DFT results

loss of one H atom from adsorbed CH3OH to the Ru(0001) surface, leaving CH2OH* and H*, at a CH2CHCH2 precoverage of 2.9 per nm², 1.02 nm² of surface per periodic cell by harmonic transition-state theory on rev-vdW-DF2 (remark: this method missed its lab check on clean surfaces' barriers; any barrier to entering the layer is left out) -> log10 of the reaction probability per collision from the gas (300 °C, if the layer doesn't block it) -5.4
H loss from adsorbed HCHO to give HCO* and H* on Ir(111) after preadsorption of 1.9 C5H5 per nm², 1.61 nm² of surface per periodic cell by harmonic transition-state theory on rev-vdW-DF2 (remark: this method missed its lab check on clean surfaces' barriers; the layer has a lower arrangement that the search missed; any barrier to entering the layer is left out; the saddle is mainly another motion than the bond's breaking) -> log10 of the reaction probability per collision from the gas (300 °C, if the layer doesn't block it) 0.0
reaction Rh(C2H4)2(acac)* → Rh(C2H4)(acac)* + C2H4* on Rh(111) precovered with 10.2 Si per nm², 1.57 nm² cell, acac: acetylacetonate by harmonic transition-state theory on rev-vdW-DF2 (remark: this method missed its lab check on clean surfaces' barriers; no saddle was found on the path; may be too fast, as any rise to the separated fragments isn't counted; further bonds break past the saddle) -> log10 of the reaction probability per collision from the gas (300 °C) 0.0
loss of one F atom from adsorbed MoF5 to the Mo(110) surface, leaving MoF4* and F*, at a C2H5 precoverage of 3.6 per nm², 1.12 nm² of surface per periodic cell by harmonic transition-state theory on rev-vdW-DF2 (remark: this method missed its lab check on clean surfaces' barriers; may be too fast, as any rise to the separated fragments isn't counted) -> log10 of the reaction probability per collision from the gas (300 °C, if the layer doesn't block it) 0.0